| Crystal | Symmetry | Method | Shear modulus [GPa] | Young's modulus [GPa] |
|---|---|---|---|---|
| rhombohedral Mn2Co5Ir13 | R3m, No. 160 | r2SCAN | 163 | 412 |
| monoclinic Sc2V2C3 | C2/m, No. 12 | r2SCAN | 128 | 307 |
| monoclinic MgAl2GeP4 | Pc, No. 7 | r2SCAN | 42 | 107 |
| monoclinic Cu2ZnSiTe4 | Pc, No. 7 | r2SCAN | 28 | 72 |
| NiTeSe | P3m1 | r2SCAN+rVV10 | 28 | 72 |
| orthorhombic Cu2NiSn | Pmmn, No. 59 | r2SCAN | 49 | 133 |
| tetragonal Re3TcGa2Al2Si4 | P4mm, No. 99 | r2SCAN | 173 | 411 |
| rhombohedral Hf3Si2N6 | R-3m, No. 166 | r2SCAN | 101 | 236 |
| tetragonal SrPt2O5 | P42/mnm, No. 136 | r2SCAN | 69 | 180 |
| Pt5Cd3 | Cmmm | r2SCAN | 55 | 151 |
| Zr2Nb2Si4Sb2SeS | P4mm | r2SCAN | 94 | 227 |
| rhombohedral HfTiCN | R3m, No. 160 | PBEsol | 195 | 470 |
| orthorhombic Lu6PtGe2Si8 | Pmm2, No. 25 | r2SCAN | 58 | 146 |
| rhombohedral Ba3Lu4O9 | R3, No. 146 | r2SCAN | 58 | 149 |
| YTh2N2 | P-3m1 | r2SCAN | 52 | 132 |
| tetragonal RaAc9Sb6Te3Se | P4/mmm, No. 123 | r2SCAN+rVV10 | 29 | 73 |